DFT results

Within HSE, a neutral I vacancy (site 1 of 2) in a sheet of ZrI2 (36-atom cell, I-rich) (remark: doubtful: it includes the strain energy of another functional's geometry) is found to have a formation enthalpy of 3.1 eV.
CuTeY₂ (110) (Cmcm) (t_film = 7.9 Å) was studied in WC (remark: doubtful: it includes the strain energy of another functional's geometry), where its surface energy equals 1.3 J/m2.
Co_Ni (next to 6 Ir, 2 Ni and 4 Zr) in Ir₃Ni₃Zr₂ (Pmmm) (substituted fraction x = 1/12) was studied in GGA-PBEsol, where its substitution energy equals 0.4 eV.
GaTi₃ (100) (Pmmn) (t_film = 9.2 Å) was studied in HISS (remark: doubtful: it includes the strain energy of another functional's geometry), where its surface energy equals 2.2 J/m2.
Within PET-OMat-S (machine-learned potential), a neutral Pt vacancy (site 1 of 4) in Sr3Pt8Zn (Cm) (36-atom cell, from the pure elements) is found to have a formation enthalpy of 1.3 eV.
Zn_Co (site 1 of 2) in Co₂LaY (C2) (substituted fraction x = 1/14) was studied in MACE-MPA-0 (machine-learned potential), where its substitution energy equals -0.3 eV.
AlCrMn₂ (P4/mmm) was studied in r2SCAN+rVV10 (remark: doubtful), where its electronic density of states near the Fermi level (within about 0.4 eV) equals 0.669 states/eV per atom, its spin polarisation in the vicinity of the Fermi level equals -31.81 % and its max. atomic spin moment m_s equals 3.671 μB.
Within HSE, MoTa₆ (R-3) is found to have an electronic density of states near the Fermi level (within about 0.2 eV) of 0.863 states/eV per atom.
Sn_As (site 1 of 2) in Al₃As₂Sb (P6₃mc) (substituted fraction x = 1/16) was studied in GGA-PBEsol, where its calculated largest energy gap near the Fermi level equals 0.437 eV and its calculated occupied-unoccupied gap equals 0.000 eV.
FeGaRhZr (110) (F-43m) (t_film = 6.5 Å) was studied in r²SCAN, where its WF equals 4.3 eV.
Au₂Mg₃Zn (101) (P4/mmm) (t_film = 9.4 Å) was studied in r²SCAN, where its WF equals 3.9 eV.
Within r2SCAN+rVV10, Ti12CuNi3 (I4/mmm) is found to have an E_f of -0.1 eV/atom.
Experimentally, Sc2S3 (Fddd) has a band gap of 2.8 eV. scandium sesquisulfide (Sc₂S₃) (R-3) was studied in DSH, where its calculated largest energy gap near the Fermi level equals 2.879 eV and its calculated occupied-unoccupied gap equals 2.879 eV.
Within optPBE-vdW, As_Sn (site 4 of 6) in AuCuInSn₃ (P3m1) (substituted fraction x = 1/18) is found to have an electronic density of states near the Fermi level (within about 0.4 eV) of 0.404 states/eV per atom.
Within r2SCAN+SOC, F₆PdSb (Fm-3m) is found to have an electronic density of states near the Fermi level (within about 0.2 eV) of 0.765 states/eV per atom.
Sc substituting for Sn in Ca2SnO4 (Pbam) (1 in 4) was studied in r2SCAN+D3(BJ), where its net spin magnetic moment per cell equals 1 μB and its max. atomic spin moment m_s equals 0.268 μB.